Simulation summary

Crystal, Symmetry, Case, Functional, Remark, Initial-state O 1s binding-energy shift from the perfect crystal (one atom 3.2 Å from the defect's centre) [eV], Initial-state O 1s binding-energy shift from the perfect crystal (one atom 3.3 Å from the defect's centre) [eV], Initial-state O 1s binding-energy shift from the perfect crystal (one atom 3.4 Å from the defect's centre) [eV], Initial-state O 1s binding-energy shift from the perfect crystal (one atom 3.5 Å from the defect's centre) [eV], Initial-state O 1s binding-energy shift from the perfect crystal (one atom 3.8 Å from the defect's centre) [eV], Initial-state O 1s binding-energy shift from the perfect crystal (one atom 5.6 Å from the defect's centre) [eV]
monoclinic HfO2, P21/c, "Al on Hf's site next to S on O's site, charge +3, on the O site with 3 Hf at 2.04 to 2.14 Å", DFT (r2SCAN), such values missed their lab check, 0.72, 0.78, 0.68, 0.97, 1.07, 0.88